- Nb7Mo (P4/mmm): AM05 D(E) averaged from about 0.2 eV below to about 0.2 eV above E_F 1.238 states/eV per atom
- UPtSn (P-62m), +1.5% uniaxial strain along [1-100]: r2SCAN meta-GGA D(E) averaged from about 0.2 eV below to about 0.2 eV above E_F 0.741 states/eV per atom, spin polarization near E_F 68.85 %, largest atomic spin magnetic moment 2.592 Bohr magnetons, uniaxial stress (+ tensile, − compressive) 1.683 GPa
- Pb4HgSTe4 (I4mm): TM D(E) averaged from about 0.2 eV below to about 0.2 eV above E_F 0.361 states/eV per atom
- LaAuGa6 (P4/mmm), +3% biaxial strain in the (001) plane, other dimensions held: r2SCAN meta-GGA D(E) averaged from about 0.2 eV below to about 0.2 eV above E_F 0.271 states/eV per atom, mean in-plane stress σ_∥ (positive = tensile) 4.692 GPa
- GaB4P5 (R3m), -1% biaxial strain in the (0001) plane: r2SCAN meta-GGA D(E) averaged from about 0.2 eV below to about 0.2 eV above E_F 0.085 states/eV per atom, energy difference ΔE with respect to the unstrained lattice 2.932 meV/atom, mean in-plane stress σ_∥ (positive = tensile) -3.258 GPa
- AlTiPt6 (P4/mmm): r2SCAN meta-GGA D(E) averaged from about 0.2 eV below to about 0.2 eV above E_F 0.490 states/eV per atom
- SrMgAg5 (I-4m2), -1% biaxial strain parallel to (001): HSE06 hybrid DFT D(E) averaged from about 0.2 eV below to about 0.2 eV above E_F 0.377 states/eV per atom, energy difference ΔE with respect to the unstrained lattice 1.567 meV/atom, mean in-plane stress σ_∥ (positive = tensile) -1.094 GPa
- Pt2B (Pnnm), at a pressure of 8 GPa: DFT (PBEsol) D(E) averaged from about 0.2 eV below to about 0.2 eV above E_F 0.248 states/eV per atom
- SrMgLiSi2 (P42/mmc), on the lattice of SrMgZnSi2: DFT (PBEsol) D(E) averaged from about 0.2 eV below to about 0.2 eV above E_F 0.252 states/eV per atom, G_H 41.33 GPa, isotropic Young's modulus in the Voigt–Reuss–Hill (VRH) scheme 100.6 GPa, elastic tensor component C11 98.72 GPa, elastic tensor component C12 34.47 GPa, elastic tensor component C13 40.53 GPa
- Hf3Rh (Cmcm), lattice parameters set to Ti3Rh values: DFT (PBEsol) D(E) averaged from about 0.2 eV below to about 0.2 eV above E_F 0.793 states/eV per atom, G_H 85.46 GPa, isotropic Young's modulus in the Voigt–Reuss–Hill (VRH) scheme 234.0 GPa, Poisson's ratio (Voigt–Reuss–Hill average) 0.369, isotropic aggregate V_P 4.859 km/s, transverse elastic wave velocity in the polycrystal 2.212 km/s
- TaCr8 (I4/mmm), [100]–[001] shear strain: +2.25%: r2SCAN meta-GGA D(E) averaged from about 0.2 eV below to about 0.2 eV above E_F 0.557 states/eV per atom, energy difference ΔE with respect to the unstrained lattice 1.673 meV/atom, shear stress 1.965 GPa
- LuV2 (P6/mmm), lattice parameters set to UV2 values: MS-PBEl D(E) averaged from about 0.2 eV below to about 0.2 eV above E_F 1.173 states/eV per atom, mean carrier speed at the Fermi energy 2.701 10⁵ m/s